Calculations on FrAlH₄ [I4₁/amd] with r2SCAN shifted to the HSE06 gap yield a threshold energy for direct absorption of 1 per micrometer of 5.89 eV, a calculated blueshift of the absorption onset from the bandgap of 0.37 eV, a threshold energy for direct absorption of 10 per micrometer of 6.54 eV, an α at 589 nm (direct transitions only) of 0.00 per μm and an ideal solar conversion efficiency of a 0.5 micron thick PV cell without phonon-assisted absorption of 0.0 %.